Pm3Nb2N6 (space group No. 139)
functional: r²SCAN
remark: 4f moments left out
net magnetic moment μ: 0.00 μ_B/atom

LaMn2Ni3 (space group No. 191)
functional: r²SCAN
net magnetic moment μ: 1.42 μ_B/atom

Pu2C3-type Y2C3
functional: r²SCAN
net magnetic moment μ: 0.00 μ_B/atom

CaAl2Se4 (space group No. 66)
functional: r2SCAN+rVV10
net magnetic moment μ: 0.00 μ_B/atom

RbAgHfTe3 (space group No. 11)
functional: r2SCANh
net magnetic moment μ: 0.00 μ_B/atom

ordered Sn0.5Ge0.25Si0.25 (space group No. 122)
functional: r²SCAN
net magnetic moment μ: 0.00 μ_B/atom

EuMoO4 (space group I41/a)
functional: r2SCAN+U+rVV10
net magnetic moment μ: 1.17 μ_B/atom

ZnCo2O4 (space group Fd-3m)
functional: r²SCAN
net magnetic moment μ: 0.00 μ_B/atom

Cs2SiSe2S (space group C2/m)
functional: r2SCAN+rVV10
net magnetic moment μ: 0.00 μ_B/atom

Ti2IrGa3 (space group No. 194)
functional: r²SCAN
net magnetic moment μ: 0.33 μ_B/atom

Li3CdIn (space group No. 160)
functional: GGA-PBEsol
net magnetic moment μ: 0.00 μ_B/atom

Li2BaTe2 (space group No. 164)
functional: r2SCAN+rVV10
net magnetic moment μ: 0.00 μ_B/atom

La3Au2N (space group No. 63)
functional: r2SCAN+rVV10
net magnetic moment μ: 0.00 μ_B/atom

Ga2Se5 (space group No. 87)
functional: r2SCAN+rVV10
net magnetic moment μ: 0.00 μ_B/atom

Sc4C3 (space group I-43d)
functional: HSE
net magnetic moment μ: 0.00 μ_B/atom

Rb2Zn2O3 (space group P21/c)
functional: r²SCAN
net magnetic moment μ: 0.00 μ_B/atom

Hf3GeC (space group No. 63)
functional: r²SCAN
net magnetic moment μ: 0.00 μ_B/atom

TlSr4O5 (space group No. 87)
functional: r2SCAN+rVV10
net magnetic moment μ: 0.00 μ_B/atom

KGaSb4 (space group Pnma)
functional: HSE
net magnetic moment μ: 0.00 μ_B/atom

Rb6MgCl8 (space group No. 225)
functional: r²SCAN
net magnetic moment μ: 0.00 μ_B/atom

Ac3Zn8 (space group Immm)
functional: r²SCAN
remark: the magnetic order is undecided
net magnetic moment μ: 0.13 μ_B/atom

Cd2ZnSe3 (space group No. 44)
functional: HSEsol
net magnetic moment μ: 0.00 μ_B/atom

Ti(NO3)4 (space group P21/c)
functional: HSE06+D3
net magnetic moment μ: 0.00 μ_B/atom

Sm6Ge3Se14 (space group No. 143)
functional: r2SCAN+rVV10
remark: 4f moments left out
net magnetic moment μ: 0.00 μ_B/atom

Cu2MgIn2S5 (space group No. 8)
functional: HSE
net magnetic moment μ: 0.00 μ_B/atom

ordered Mg0.5Zn0.5S (space group No. 33)
functional: r2SCANh
net magnetic moment μ: 0.00 μ_B/atom

Li3MgZn (space group Cmcm)
functional: r²SCAN
net magnetic moment μ: 0.00 μ_B/atom

Cu2ZnGeTeS3 (space group No. 1)
functional: r2SCAN+rVV10
net magnetic moment μ: 0.00 μ_B/atom

Zn2SeS (space group P-4m2)
functional: HSE
net magnetic moment μ: 0.00 μ_B/atom

Cu2BeSiS4 (space group No. 121)
functional: r²SCAN
net magnetic moment μ: 0.00 μ_B/atom

Sr2Ga2I (space group P63/mmc)
functional: rev-vdW-DF2
net magnetic moment μ: 0.00 μ_B/atom

Nb2NiAl3 (space group No. 166)
functional: r2SCAN+rVV10
net magnetic moment μ: 0.00 μ_B/atom